DFT results

Crystal	Symmetry	System	Theory	Result
ZrHfO$_{4}$	Pmmn	under biaxial strain of -0.8% in the (001) plane	PET-OMat-S (machine-learned potential)	energy relative to the unstrained cell 2.537 meV/atom; mean in-plane stress, positive in tension -4.518 GPa
GaIn$_{3}$N$_{4}$	Pm	shear strain of +4.5% between the [001] and [010] directions	GFN1-xTB (tight binding)	energy relative to the unstrained cell 3.646 meV/atom; shear stress 1.611 GPa
MnRbSb	P4/nmm	under biaxial strain of +1.5% in the (001) plane	SevenNet-0 (machine-learned potential)	energy relative to the unstrained cell 1.560 meV/atom; mean in-plane stress, positive in tension 0.490 GPa
ZnO	P42/mnm	+2% biaxial strain in the (001) plane	PET-MAD-S 1.6 (machine-learned potential)	energy relative to the unstrained cell 4.250 meV/atom; mean in-plane stress, positive in tension 2.828 GPa
ZnMgO$_{2}$	R3m	ε$_{biax}$ = +1.5% in the (0001) plane, all other strains zero	MACE-MPA-0 (machine-learned potential)	energy relative to the unstrained cell 4.901 meV/atom; mean in-plane stress, positive in tension 4.086 GPa
InGaPAs	P-4m2	-3.6% biaxial strain in the (110) plane	GFN1-xTB (tight binding)	energy relative to the unstrained cell 17.93 meV/atom; mean in-plane stress, positive in tension -3.407 GPa
Si$_{3}$Ge$_{5}$	P$\bar{4}$3m	under biaxial strain of -1% in the (001) plane	DFT-PBE	energy relative to the unstrained cell 1.884 meV/atom; mean in-plane stress, positive in tension -1.390 GPa
ZrPbO$_{3}$	Cmcm	[100] axis strained uniaxially by +0.8%	PET-OMat-S (machine-learned potential)	energy relative to the unstrained cell 0.612 meV/atom; uniaxial stress, positive in tension 1.676 GPa